V3Pb (#63) was studied in hybrid DFT (HSE06), where its bulk modulus equals 131 GPa.
Within hybrid DFT (HSE06), Cu2SnS2Te (#44) is found to have a formation energy of -0.35 eV/atom.